Computed values

## Gd2AsIBr (space group #156)
r2SCAN+rVV10 results
net magnetic moment μ: 0.00 μB per atom

## intermetallic TiTa2Rh3 (space group #65)
r2SCAN results
net magnetic moment μ: 0.03 μB per atom

## intermetallic TiTa6Mo5 (space group #65)
r2SCAN results
net magnetic moment μ: 0.06 μB per atom

## KEuHgSe3 (potassium europium mercury selenide) (space group #63)
r2SCAN+rVV10 results
net magnetic moment μ: 0.00 μB per atom

## intermetallic La5AgBi3 (space group #193)
r2SCAN+rVV10 results
net magnetic moment μ: 0.18 μB per atom

## K2CuCdF6 (potassium copper cadmium fluoride) (space group #123)
r2SCAN results
net magnetic moment μ: 0.00 μB per atom

## Nb4FeP (niobium iron phosphide) (space group #124)
r2SCAN results
net magnetic moment μ: 0.21 μB per atom

## intermetallic Sc5Co4Pt (space group #123)
r2SCAN results
net magnetic moment μ: 0.12 μB per atom

## Na3Bi3US8 (sodium bismuth uranium sulfide) (space group #166)
r2SCAN+rVV10 results
net magnetic moment μ: 0.00 μB per atom

## La3BiO (lanthanum bismuth oxide) (space group #221)
r2SCAN+rVV10 results
net magnetic moment μ: 0.00 μB per atom

## Co2TeSe3 (space group #12)
r2SCAN+rVV10 results
net magnetic moment μ: 0.00 μB per atom

## Mn3IrSi (manganese iridium silicide) (space group #198)
r2SCAN results
net magnetic moment μ: 0.68 μB per atom

## PdPt2F9 (palladium platinum fluoride) (space group #5)
r2SCAN results
net magnetic moment μ: 0.00 μB per atom

## TcK2Br4Cl2 (space group #12)
r2SCAN+rVV10 results
net magnetic moment μ: 0.00 μB per atom

## intermetallic Ti3WMn2 (space group #123)
r2SCAN results
net magnetic moment μ: 0.00 μB per atom

## KCaTiCl6 (potassium calcium titanium chloride) (space group #15)
r2SCAN+U+rVV10 results
net magnetic moment μ: 0.11 μB per atom

## NaCd2OsO6 (sodium cadmium osmium oxide) (space group #14)
r2SCAN results
net magnetic moment μ: 0.00 μB per atom

## PuAgKSeS2 (space group #11)
r2SCAN+rVV10 results
net magnetic moment μ: 0.67 μB per atom

## intermetallic Zr4CoAu (space group #123)
r2SCAN results
net magnetic moment μ: 0.00 μB per atom

## Ba2CaF8 (barium calcium fluoride) (space group #12)
r2SCAN results
net magnetic moment μ: 0.18 μB per atom

## Ti2VMn5B2 (space group P4/mbm)
r2SCAN results
net magnetic moment μ: 0.67 μB per atom

## MgMnTe2 (magnesium manganese telluride) (space group #160)
r2SCAN+rVV10 results
net magnetic moment μ: 0.00 μB per atom

## intermetallic CrMn2Co (space group #225)
r2SCAN results
net magnetic moment μ: 1.25 μB per atom

## iron(II) thiocyanate (space group #12)
r2SCAN+rVV10 results
net magnetic moment μ: 0.00 μB per atom